Calculated properties

non-crystalline InGaZnO₄ formed by cooling at 270 kelvin per picosecond, O atom (neighbours Zn at 1.91 Å (which has 4 O), Zn at 1.95 Å (3 O), Zn at 2.05 Å (4 O), In at 2.23 Å (5 O); 2.68 Å from the defect) at an O vacancy (charge 0; the missing O was bonded to 2 In, 1 Ga and 1 Zn; nearest metals Ga at 1.6 Å, In at 1.9 Å, Zn at 2.0 Å, In at 2.3 Å and In at 3.6 Å) by LAK on r2SCAN geometries (remark: such values missed their lab check; a learned potential made the glass) -> quadrupole coupling C_Q of ¹⁷O 2.48 MHz, field-gradient asymmetry η 0.23